At the GGA-PBEsol level, WC-type hafnium monosulfide (remark: without LO-TO splitting) shows a highest phonon wavenumber at q = 0 (without LO–TO splitting) of 324 1/cm.